| Compound | System | Theory | Shortest C–Mo bond length between adsorbate and surface [Å] | Shortest O–Mo bond length between adsorbate and surface [Å] | r(C–H) within the adsorbate [Å] | r(C–O) within the adsorbate [Å] | r(O–H) within the adsorbate [Å] |
|---|---|---|---|---|---|---|---|
| CHOH adsorbed on the Mo(110) surface precovered with 6.2 × 10^14 O atoms/cm² | 1.12 nm² surface supercell | rev-vdW-DF2 | 2.15 | 2.25 | 1.10 | 1.52 | 0.98 |